First-principles data

| compound | system | theory | remark | result |
|---|---|---|---|---|
| In-Ga-Zn oxide (amorphous, 3:1:1 metal atomic ratio) | O atom (bonded to 3 In and 1 Zn; 3.29 Å from the defect) at an O vacancy holding one H (charge +1; as H on metal; the missing O was bonded to 3 In and 1 Ga; nearest metals Ga at 1.7 Å, In at 2.3 Å, In at 2.6 Å, In at 2.7 Å and In at 3.3 Å) | DFT (r2SCAN) | not checked against measurements; a learned potential made the glass; without the cell's charged background, about 0.2 eV higher per unit of positive charge; with the core hole its sign may differ | initial-state O 1s binding-energy shift (relative to its element's mean in the defect-free film) -0.23 eV; initial-state O 1s binding-energy shift (relative to the same atom without the defect) 0.09 eV |
| amorphous In-Ga-Zn oxide (In:Ga:Zn = 1:1:2) | O atom (bonded to 1 Ga and 2 Zn; 2.79 Å from the defect) at an O vacancy (charge 0; the missing O was bonded to 2 In and 2 Zn; nearest metals Zn at 1.7 Å, In at 1.7 Å, In at 2.3 Å, Zn at 3.0 Å and Ga at 3.5 Å) | DFT (r2SCAN) | not checked against measurements; a learned potential made the glass; the structure isn't a minimum in HSE06; with the core hole its sign may differ | initial-state O 1s binding-energy shift (relative to its element's mean in the defect-free film) -0.60 eV; initial-state O 1s binding-energy shift (relative to the same atom without the defect) -0.02 eV |
| amorphous InGaZnO₄ | O atom (bonded to 1 In, 1 Ga and 1 Zn; to 2 In, 1 Ga and 1 Zn without the defect; 3.82 Å from the defect) at an O vacancy holding two H (charge 0; as two H on metals; the missing O was bonded to 1 In, 1 Ga and 1 Zn; nearest metals Ga at 1.8 Å, Zn at 2.2 Å, In at 2.3 Å, Zn at 2.8 Å and Ga at 3.6 Å) | DFT (r2SCAN) | not checked against measurements; a learned potential made the glass; includes a lasting rearrangement of the glass; with the core hole its sign may differ | initial-state O 1s binding-energy shift (relative to its element's mean in the defect-free film) -0.36 eV; initial-state O 1s binding-energy shift (relative to the same atom without the defect) -0.27 eV |
| non-crystalline In-Ga oxide of metal composition In:Ga = 3:1 | O atom (bonded to 4 In; 2.58 Å from the defect) at interstitial H (charge -1; as a hydroxyl; nearest metals In at 2.5 Å, In at 2.7 Å, In at 2.7 Å, In at 2.7 Å and In at 2.8 Å) | DFT (r2SCAN) | not checked against measurements; a learned potential made the glass; it may ionize in a larger cell; metals trap two of the electrons, and in HSE06 such forms are almost never as stable as charge +1; without the cell's charged background, about 0.2 eV higher per unit of positive charge; with the core hole its sign may differ | initial-state O 1s binding-energy shift (relative to its element's mean in the defect-free film) -0.06 eV; initial-state O 1s binding-energy shift (relative to the same atom without the defect) 0.10 eV |
| non-crystalline In-Zn oxide of metal composition In:Zn = 1:5 | O atom (bonded to 4 Zn; 3.90 Å from the defect) at an O vacancy (charge +2; the missing O was bonded to 4 Zn; nearest metals Zn at 1.7 Å, Zn at 2.1 Å, Zn at 2.9 Å, Zn at 2.9 Å and Zn at 3.0 Å) | DFT (r2SCAN) | not checked against measurements; a learned potential made the glass; without the cell's charged background, about 0.2 eV higher per unit of positive charge; with the core hole its sign may differ | initial-state O 1s binding-energy shift (relative to its element's mean in the defect-free film) -0.45 eV; initial-state O 1s binding-energy shift (relative to the same atom without the defect) -0.10 eV |
| TaN(001)/monoclinic HfO₂(001)/TaN(001) | model's only O atom bonded to two Hf in the monoclinic HfO2(001) in a stack | PBEsol on r2SCAN geometries | atoms' shifts narrowly missed their lab check; one small model of the interface; the stack has a lower, rebuilt form; the shift's zero is unsure by a few tenths of an eV | initial-state O 1s binding-energy shift (relative to the mean line 3 to 5.5 Å from the metal in the monoclinic HfO2(001)) -0.76 eV |
| amorphous In-Ga-Zn oxide (In:Ga:Zn = 1:3:2) | O atom (bonded to 2 In, 1 Ga and 1 Zn; to 1 In, 1 Ga and 1 Zn without the defect; 3.44 Å from the defect) at an O vacancy holding one H (charge -1; as H on metal; the missing O was bonded to 2 In, 1 Ga and 1 Zn; nearest metals Ga at 1.8 Å, In at 1.9 Å, Zn at 2.6 Å, In at 3.0 Å and Ga at 3.6 Å) | DFT (r2SCAN) | not checked against measurements; a learned potential made the glass; it may ionize in a larger cell; metals trap two of the electrons, and in HSE06 such forms are almost never as stable as charge +1; without the cell's charged background, about 0.2 eV higher per unit of positive charge; with the core hole its sign may differ | initial-state O 1s binding-energy shift (relative to its element's mean in the defect-free film) 0.24 eV; initial-state O 1s binding-energy shift (relative to the same atom without the defect) 0.29 eV |
| non-crystalline In-Zn oxide of metal composition In:Zn = 5:1 | O atom (bonded to 3 In and 1 Zn; 3.92 Å from the defect) at interstitial H (charge -1; as H on metal; nearest metals In at 1.9 Å, In at 1.9 Å, Zn at 2.8 Å, Zn at 2.9 Å and In at 3.1 Å) | DFT (r2SCAN) | not checked against measurements; a learned potential made the glass; usually not the lowest form at this charge; includes a lasting rearrangement of the glass; without the cell's charged background, about 0.2 eV higher per unit of positive charge; with the core hole its sign may differ | initial-state O 1s binding-energy shift (relative to its element's mean in the defect-free film) 0.01 eV; initial-state O 1s binding-energy shift (relative to the same atom without the defect) 0.14 eV |
| In-Ga-Zn oxide (amorphous, 1:1:4 metal atomic ratio) | O atom (bonded to 1 In and 2 Zn; 3.82 Å from the defect) at interstitial H (charge -1; as H on metal; nearest metals Zn at 1.7 Å, In at 2.0 Å, Zn at 2.4 Å, Zn at 3.1 Å and Ga at 3.3 Å) | DFT (r2SCAN) | not checked against measurements; a learned potential made the glass; usually not the lowest form at this charge; without the cell's charged background, about 0.2 eV higher per unit of positive charge; with the core hole its sign may differ | initial-state O 1s binding-energy shift (relative to its element's mean in the defect-free film) -0.49 eV; initial-state O 1s binding-energy shift (relative to the same atom without the defect) 0.06 eV |
| non-crystalline In-Zn oxide of metal composition In:Zn = 1:3 | O atom (bonded to 2 In and 2 Zn; 2.89 Å from the defect) at an O vacancy holding one H (charge -1; as H on metal; the missing O was bonded to 2 In and 2 Zn; nearest metals Zn at 1.8 Å, In at 2.0 Å, In at 2.3 Å, Zn at 2.4 Å and Zn at 3.3 Å) | DFT (r2SCAN) | not checked against measurements; a learned potential made the glass; it may ionize in a larger cell; metals trap two of the electrons, and in HSE06 such forms are almost never as stable as charge +1; without the cell's charged background, about 0.2 eV higher per unit of positive charge; with the core hole its sign may differ | initial-state O 1s binding-energy shift (relative to its element's mean in the defect-free film) -0.03 eV; initial-state O 1s binding-energy shift (relative to the same atom without the defect) -0.12 eV |
| In-Ga-Zn oxide (amorphous, 2:1:1 metal atomic ratio) | O atom (bonded to 3 In and 1 Ga; 3.33 Å from the defect) at interstitial H (charge -1; as a hydroxyl; nearest metals Ga at 2.5 Å, Ga at 2.6 Å, In at 2.8 Å, Ga at 3.1 Å and Ga at 3.1 Å) | DFT (r2SCAN) | not checked against measurements; a learned potential made the glass; it may ionize in a larger cell; metals trap two of the electrons, and in HSE06 such forms are almost never as stable as charge +1; includes a lasting rearrangement of the glass; without the cell's charged background, about 0.2 eV higher per unit of positive charge; with the core hole its sign may differ | initial-state O 1s binding-energy shift (relative to its element's mean in the defect-free film) -0.15 eV; initial-state O 1s binding-energy shift (relative to the same atom without the defect) 0.00 eV |
| In-Ga-Zn oxide (amorphous, 3:2:1 metal atomic ratio) | O atom (bonded to 2 In and 1 Ga; 3.18 Å from the defect) at an O vacancy (charge +2; the missing O was bonded to 2 In and 1 Ga; nearest metals In at 2.2 Å, Ga at 2.3 Å, In at 2.6 Å, In at 3.0 Å and Ga at 3.4 Å) | DFT (r2SCAN) | not checked against measurements; a learned potential made the glass; without the cell's charged background, about 0.2 eV higher per unit of positive charge; with the core hole its sign may differ | initial-state O 1s binding-energy shift (relative to its element's mean in the defect-free film) 0.22 eV; initial-state O 1s binding-energy shift (relative to the same atom without the defect) 0.11 eV |